{"formula": "ZrSnS4", "case": "sheet, -0.5% biaxial strain in its plane", "xc": "DFT (LDA)", "valence band maximum below the vacuum level [eV]": 6.60}